adsorbed Rh(C2H4)(CO)2 on Al/Rh-terminated RhAl(110) / rev-vdW-DF2 / shortest interfacial Rh–Al bond, adsorbate Rh to surface Al 2.43 Å / nearest-neighbor distance from adsorbate Rh to surface Rh 2.81 Å / shortest interfacial C–Rh bond, adsorbate C to surface Rh 2.05 Å / d_max(Rh-C) within the adsorbate 2.30 Å / r(C–C) within the adsorbate 1.38 Å / adsorbate C–O bond length 1.18 Å